First-principles data

## orthorhombic Au2InGaTe4 in I222, temperature: 300
r²SCAN+rVV10 results
lattice thermal conductivity along c at 300 K by the Boltzmann equation in r2SCAN: 1.49 W/(m K)

## monoclinic Cs3SrBiZrTe3 in P2_1/c, temperature: 300
r2SCAN results
lattice thermal conductivity along c at 300 K by the Boltzmann equation in r2SCAN: 0.18 W/(m K)

## tetragonal CuAuAl2Te4 in I-4, temperature: 300
r²SCAN+rVV10 results
lattice thermal conductivity along c at 300 K by the Boltzmann equation in r2SCAN: 1.15 W/(m K)

## tetragonal Be6GeO8 in P-42m, temperature: 300
r2SCAN results
lattice thermal conductivity along c at 300 K by the Boltzmann equation in r2SCAN: 56.20 W/(m K)

## tetragonal HgZnSnTe4 in P-42_1m, temperature: 300
r²SCAN+rVV10 results
lattice thermal conductivity along c at 300 K by the Boltzmann equation in r2SCAN: 0.96 W/(m K)

## tetragonal MgZn2S3 in I-4m2, temperature: 300
r²SCAN+rVV10 results
lattice thermal conductivity along c at 300 K by the Boltzmann equation in r2SCAN: 12.90 W/(m K)

## kesterite Cu2ZnSiTe4, temperature: 300
r2SCAN results
lattice thermal conductivity along c at 300 K by the Boltzmann equation in r2SCAN: 7.83 W/(m K)

## CuPt-ordered InAs0.5P0.5, temperature: 300
r2SCAN results
lattice thermal conductivity along c at 300 K by the Boltzmann equation in r2SCAN: 35.10 W/(m K)

## orthorhombic Ti2TaO2N3 in Cmcm, temperature: 300
r2SCAN results
lattice thermal conductivity along c at 300 K by the Boltzmann equation in r2SCAN: 11.27 W/(m K)

## ZrI2 in P63/mmc, temperature: 300
r²SCAN+rVV10 results
lattice thermal conductivity along c at 300 K by the Boltzmann equation in r2SCAN: 1.42 W/(m K)

## MgSnSb2 in I-42d, temperature: 300
r2SCAN results
lattice thermal conductivity along c at 300 K by the Boltzmann equation in r2SCAN: 10.01 W/(m K)

## rhombohedral GaAl(BO3)2 in R-3, temperature: 300
r2SCAN results
lattice thermal conductivity along c at 300 K by the Boltzmann equation in r2SCAN: 19.52 W/(m K)